{"formula": "monoclinic PtS8SnZr2", "sg": "C2/m", "case": "biaxially strained by +2.4% in the (100) plane, cell otherwise fixed", "xc": "GFN1-xTB (tight binding)", "average electron effective mass [m_e]": 0.57}
{"formula": "Sc3Al2GaN6", "sg": "Pmm2", "xc": "r2SCAN", "average electron effective mass [m_e]": 0.39}
{"formula": "monoclinic Cs2NO6P", "sg": "Pm", "xc": "AM05", "average electron effective mass [m_e]": 1.23}
{"formula": "orthorhombic BaO7Si2Zr", "sg": "Imma", "xc": "PBE", "average electron effective mass [m_e]": 0.87}
{"formula": "orthorhombic NbO6Pb2Sc", "sg": "Pmm2", "case": "uniaxial strain ε = +0.8% along [010]", "xc": "TPSS", "remark": "doubtful", "average electron effective mass [m_e]": 0.84}
{"formula": "trigonal O8Si3Ti", "sg": "P3", "case": "1.5 GPa", "xc": "LAK", "average electron effective mass [m_e]": 4.11}
{"formula": "monoclinic Al4As5Ga4P3", "sg": "Pm", "case": "uniaxial strain ε = +0.8% along [010]", "xc": "PBEsol", "average electron effective mass [m_e]": 0.15}
{"formula": "tetragonal zirconium orthogermanate", "sg": "P4/nbm", "xc": "r2SCAN", "average electron effective mass [m_e]": 1.25}
{"formula": "monoclinic Mo4S10W", "sg": "Cm", "xc": "LDA", "remark": "doubtful", "average electron effective mass [m_e]": 0.59}
{"formula": "hexagonal MoS4W", "sg": "P-6m2", "case": "ε_biax = +0.5% in the (0001) plane", "xc": "PBE+D3(BJ)", "average electron effective mass [m_e]": 0.58}
{"formula": "Al2Ga2SiO8", "sg": "C2/m", "case": "+1.6% uniaxial strain along [100], other dimensions held", "xc": "LDA", "average electron effective mass [m_e]": 0.38}
{"formula": "rhombohedral Ca2O7Zn5", "sg": "R3m", "xc": "PBE", "average electron effective mass [m_e]": 0.23}
{"formula": "SrZnAsF", "sg": "P4/nmm", "case": "on the lattice of SrZnPF", "xc": "PBE+D4", "average electron effective mass [m_e]": 0.22}
{"formula": "monoclinic GeO8Ti3", "sg": "C2/m", "xc": "r2SCAN", "average electron effective mass [m_e]": 0.84}
{"formula": "cubic mercury(II) sulfate", "sg": "F-43m", "xc": "PBE+D3(BJ)", "average electron effective mass [m_e]": 0.44}
{"formula": "rhombohedral AlAs3Ga3P", "sg": "R3m", "case": "ε_biax = -1% in the (0001) plane", "xc": "PBE+D4", "average electron effective mass [m_e]": 0.07}
{"formula": "orthorhombic AlB5N6", "sg": "Amm2", "xc": "revPBE", "average electron effective mass [m_e]": 0.93}
{"formula": "trigonal BInN6Sc4", "sg": "P3m1", "xc": "PBEsol", "average electron effective mass [m_e]": 0.34}
{"formula": "rhombohedral CsLiO6Ta2", "sg": "R3m", "xc": "PBE", "remark": "doubtful: the k-points may have missed a band edge, or a crossing of bands", "average electron effective mass [m_e]": 1.01}
{"formula": "monoclinic GeSi11", "sg": "Cm", "xc": "RPBE", "remark": "doubtful", "average electron effective mass [m_e]": 0.29}
{"formula": "trigonal Cu2GaInO4", "sg": "P-3m1", "xc": "PBE+U", "average electron effective mass [m_e]": 0.34}
{"formula": "SSbScSeTe", "case": "atomically thin sheet, in-plane εxx = εyy = +1%", "xc": "PBE", "average electron effective mass [m_e]": 0.34}
{"formula": "fluorite cadmium difluoride", "sg": "Fm-3m", "case": "uniaxial strain ε = -1.5% along [110]", "xc": "WC", "average electron effective mass [m_e]": 0.37, "experimental value": "unstrained CdF2 (Fm-3m): electron mass 0.4 m_e"}
{"formula": "trigonal Al3BN6Sc2", "sg": "P3m1", "xc": "optB88-vdW", "average electron effective mass [m_e]": 0.69}